{"formula": "TeSe₅", "sg": "C2", "case": "temperature: 300 K", "xc": "r2SCAN+rVV10", "size of cubic forces relative to harmonic forces in per cent for classical thermal motion": 20, "four-phonon percentage of the total scattering rate of heat-carrying phonons": 9, "tunnelling contribution as a percentage of thermal conductivity": 6}
{"formula": "inverse spinel Fe₂NiO₄", "sg": "Imma", "case": "temperature: 300 K", "xc": "r2SCAN+U", "size of cubic forces relative to harmonic forces in per cent for classical thermal motion": 18, "four-phonon percentage of the total scattering rate of heat-carrying phonons": 4, "tunnelling contribution as a percentage of thermal conductivity": 2}
{"formula": "TiCrZnS₄", "sg": "Imma", "case": "temperature: 600 K", "xc": "r²SCAN", "size of cubic forces relative to harmonic forces in per cent for classical thermal motion": 26, "four-phonon percentage of the total scattering rate of heat-carrying phonons": 13, "tunnelling contribution as a percentage of thermal conductivity": 6}
{"formula": "RbTi₂P₃O₁₂", "sg": "R3̄c", "case": "temperature: 600 K", "xc": "r²SCAN", "size of cubic forces relative to harmonic forces in per cent for classical thermal motion": 19, "four-phonon percentage of the total scattering rate of heat-carrying phonons": 30, "tunnelling contribution as a percentage of thermal conductivity": 63}
{"formula": "V₂SnCaO₈", "sg": "C2/m", "case": "temperature: 600 K", "xc": "r²SCAN", "size of cubic forces relative to harmonic forces in per cent for classical thermal motion": 21, "four-phonon percentage of the total scattering rate of heat-carrying phonons": 17, "tunnelling contribution as a percentage of thermal conductivity": 19}
{"formula": "TbNaS₂", "sg": "R3̄m", "case": "temperature: 600 K", "xc": "r²SCAN", "size of cubic forces relative to harmonic forces in per cent for classical thermal motion": 28, "four-phonon percentage of the total scattering rate of heat-carrying phonons": 17, "tunnelling contribution as a percentage of thermal conductivity": 7}
{"formula": "BiB₃O₆", "sg": "Pca2₁", "case": "temperature: 600 K", "xc": "r²SCAN", "size of cubic forces relative to harmonic forces in per cent for classical thermal motion": 14, "four-phonon percentage of the total scattering rate of heat-carrying phonons": 10, "tunnelling contribution as a percentage of thermal conductivity": 32}
{"formula": "GaCdSbTe", "sg": "R3m", "case": "temperature: 300 K", "xc": "r2SCAN+rVV10", "size of cubic forces relative to harmonic forces in per cent for classical thermal motion": 20, "four-phonon percentage of the total scattering rate of heat-carrying phonons": 21, "tunnelling contribution as a percentage of thermal conductivity": 1}
{"formula": "YCu3O2(SeO3)2Cl", "sg": "Pmmn", "case": "at 300 K", "xc": "r²SCAN", "size of cubic forces relative to harmonic forces in per cent for classical thermal motion": 16, "four-phonon percentage of the total scattering rate of heat-carrying phonons": 24, "tunnelling contribution as a percentage of thermal conductivity": 38}
{"formula": "HgCu₂SiS₄", "sg": "Pmn2₁", "case": "temperature: 300 K", "xc": "r²SCAN", "size of cubic forces relative to harmonic forces in per cent for classical thermal motion": 21, "four-phonon percentage of the total scattering rate of heat-carrying phonons": 23, "tunnelling contribution as a percentage of thermal conductivity": 9}
{"formula": "Sr₃VB₃O₉", "sg": "R3̄", "case": "temperature: 600 K", "xc": "r2SCAN+U", "size of cubic forces relative to harmonic forces in per cent for classical thermal motion": 19, "four-phonon percentage of the total scattering rate of heat-carrying phonons": 9, "tunnelling contribution as a percentage of thermal conductivity": 42}
{"formula": "BaCaCuO3", "sg": "C2/m", "case": "at 300 K", "xc": "r²SCAN", "size of cubic forces relative to harmonic forces in per cent for classical thermal motion": 18, "four-phonon percentage of the total scattering rate of heat-carrying phonons": 5, "tunnelling contribution as a percentage of thermal conductivity": 8}
{"formula": "Al₃Sr₃N₅", "sg": "P1̄", "case": "temperature: 600 K", "xc": "r²SCAN", "size of cubic forces relative to harmonic forces in per cent for classical thermal motion": 20, "four-phonon percentage of the total scattering rate of heat-carrying phonons": 10, "tunnelling contribution as a percentage of thermal conductivity": 21}
{"formula": "PtCaSr₂O₆", "sg": "P2₁/c", "case": "temperature: 300 K", "xc": "r²SCAN", "size of cubic forces relative to harmonic forces in per cent for classical thermal motion": 15, "four-phonon percentage of the total scattering rate of heat-carrying phonons": 10, "tunnelling contribution as a percentage of thermal conductivity": 11}
{"formula": "SrFe₂Se₄O₁₂", "sg": "P2/m", "case": "temperature: 600 K", "xc": "r2SCAN+U", "size of cubic forces relative to harmonic forces in per cent for classical thermal motion": 22, "four-phonon percentage of the total scattering rate of heat-carrying phonons": 22, "tunnelling contribution as a percentage of thermal conductivity": 27}
{"formula": "Ba3ZnRu2O9", "sg": "P-3m1", "case": "at 300 K", "xc": "r²SCAN", "size of cubic forces relative to harmonic forces in per cent for classical thermal motion": 16, "four-phonon percentage of the total scattering rate of heat-carrying phonons": 7, "tunnelling contribution as a percentage of thermal conductivity": 9}
{"formula": "Gadox (Gd₂O₂S)", "case": "temperature: 600 K", "xc": "r²SCAN", "size of cubic forces relative to harmonic forces in per cent for classical thermal motion": 21, "four-phonon percentage of the total scattering rate of heat-carrying phonons": 9, "tunnelling contribution as a percentage of thermal conductivity": 2}
{"formula": "Cr₄InNiSe₈", "sg": "F4̄3m", "case": "temperature: 600 K", "xc": "r²SCAN", "size of cubic forces relative to harmonic forces in per cent for classical thermal motion": 26, "four-phonon percentage of the total scattering rate of heat-carrying phonons": 14, "tunnelling contribution as a percentage of thermal conductivity": 6}
{"formula": "KNd2NbO6", "sg": "C2/m", "case": "at 600 K", "xc": "r²SCAN", "size of cubic forces relative to harmonic forces in per cent for classical thermal motion": 21, "four-phonon percentage of the total scattering rate of heat-carrying phonons": 8, "tunnelling contribution as a percentage of thermal conductivity": 26}
{"formula": "Ba4BiSbO", "sg": "I4mm", "case": "at 300 K", "xc": "r2SCAN+rVV10", "size of cubic forces relative to harmonic forces in per cent for classical thermal motion": 19, "four-phonon percentage of the total scattering rate of heat-carrying phonons": 10, "tunnelling contribution as a percentage of thermal conductivity": 7}
{"formula": "AuAgY₂O₄", "sg": "P6̄m2", "case": "temperature: 600 K", "xc": "r²SCAN", "size of cubic forces relative to harmonic forces in per cent for classical thermal motion": 27, "four-phonon percentage of the total scattering rate of heat-carrying phonons": 23, "tunnelling contribution as a percentage of thermal conductivity": 5}
{"formula": "pyrochlore Hg₂Sb₂O₇", "case": "temperature: 600 K", "xc": "r²SCAN", "size of cubic forces relative to harmonic forces in per cent for classical thermal motion": 20, "four-phonon percentage of the total scattering rate of heat-carrying phonons": 14, "tunnelling contribution as a percentage of thermal conductivity": 22}
{"formula": "SnCa₂O₄", "sg": "Imma", "case": "temperature: 300 K", "xc": "r²SCAN", "size of cubic forces relative to harmonic forces in per cent for classical thermal motion": 17, "four-phonon percentage of the total scattering rate of heat-carrying phonons": 3, "tunnelling contribution as a percentage of thermal conductivity": 3}
{"formula": "Mn₂TeS₆", "sg": "C2/m", "case": "temperature: 600 K", "xc": "r2SCAN+rVV10", "size of cubic forces relative to harmonic forces in per cent for classical thermal motion": 23, "four-phonon percentage of the total scattering rate of heat-carrying phonons": 12, "tunnelling contribution as a percentage of thermal conductivity": 5}
{"formula": "Mn₂MgO₄", "sg": "Imma", "case": "temperature: 600 K", "xc": "r2SCAN+U", "size of cubic forces relative to harmonic forces in per cent for classical thermal motion": 22, "four-phonon percentage of the total scattering rate of heat-carrying phonons": 7, "tunnelling contribution as a percentage of thermal conductivity": 8}
{"formula": "K₃Ta₃O₁₂B₂", "sg": "P6̄2m", "case": "temperature: 300 K", "xc": "r²SCAN", "size of cubic forces relative to harmonic forces in per cent for classical thermal motion": 14, "four-phonon percentage of the total scattering rate of heat-carrying phonons": 22, "tunnelling contribution as a percentage of thermal conductivity": 29}
{"formula": "SnAu₂BaS₄", "sg": "C222₁", "case": "temperature: 300 K", "xc": "r2SCAN+rVV10", "size of cubic forces relative to harmonic forces in per cent for classical thermal motion": 20, "four-phonon percentage of the total scattering rate of heat-carrying phonons": 13, "tunnelling contribution as a percentage of thermal conductivity": 8}
{"formula": "ZnAlON", "sg": "Pmc21", "case": "at 300 K", "xc": "r²SCAN", "size of cubic forces relative to harmonic forces in per cent for classical thermal motion": 16, "four-phonon percentage of the total scattering rate of heat-carrying phonons": 9, "tunnelling contribution as a percentage of thermal conductivity": 1}
{"formula": "Ga₂Ag₂GeO₆", "sg": "C2/m", "case": "temperature: 300 K", "xc": "r²SCAN", "size of cubic forces relative to harmonic forces in per cent for classical thermal motion": 14, "four-phonon percentage of the total scattering rate of heat-carrying phonons": 13, "tunnelling contribution as a percentage of thermal conductivity": 3}
{"formula": "schafarzikite-type MgSb₂O₄", "case": "temperature: 600 K", "xc": "r²SCAN", "size of cubic forces relative to harmonic forces in per cent for classical thermal motion": 23, "four-phonon percentage of the total scattering rate of heat-carrying phonons": 27, "tunnelling contribution as a percentage of thermal conductivity": 21}
{"formula": "AgBaP", "sg": "P6₃/mmc", "case": "temperature: 600 K", "xc": "r2SCAN+rVV10", "size of cubic forces relative to harmonic forces in per cent for classical thermal motion": 29, "four-phonon percentage of the total scattering rate of heat-carrying phonons": 20, "tunnelling contribution as a percentage of thermal conductivity": 5}
{"formula": "conichalcite (CaCuAsO₅H)", "case": "temperature: 300 K", "xc": "r²SCAN", "size of cubic forces relative to harmonic forces in per cent for classical thermal motion": 18, "four-phonon percentage of the total scattering rate of heat-carrying phonons": 8, "tunnelling contribution as a percentage of thermal conductivity": 17}